pristine (-111) facet of m-ZrO2, surface Zr atom (bonded to 6 O, and to F of the adsorbate; 0.9 Å below the adsorbate-free surface's top heavy atom; one of 2 alike) beside intact adsorbed octafluorocyclobutane, coverage 0.75 per nm² by HSE06 ΔSCF on r²SCAN+rVV10 geometries (remark: its lab check passed, but had no case like this; its calibration, in a metal, may not carry over; less sure for a transition metal in a compound) → Zr 3d5/2 core-level binding energy (CLBE, from the surface's pre-adsorption vacuum level, aligned to one measured peak) 186.73 eV